Calculated properties

Crystal & System & Method & Remark & Log10 of the backward rate constant in s⁻¹ (300 °C, per site at unit coverages) \\
\hline
elementary step *Si$_2$H$_6$ → 2 *SiH$_3$ on Mo(110) in the presence of 2.9 preadsorbed (CH$_3$)$_3$CN species per nm² & slab cell with a surface area of 1.75 nm² & harmonic transition-state theory on RPBE//rev-vdW-DF2 & an adsorbed state may be short-lived; the path may rise further; only an estimate, as no saddle converged & -16.8 \\
Cl–H bond scission in HCl* to give Cl* and H* on Si-terminated tetragonal MoSi$_2$(112) in the presence of 9.7 preadsorbed F per nm² & slab cell with a surface area of 1.24 nm² & harmonic transition-state theory on rev-vdW-DF2 & this method missed its lab check on clean surfaces' barriers; the surface itself rearranges; the layer rearranges into a higher form than its reference, and a lower one may exist; may include a further rebuilding of the surface & 4.1 \\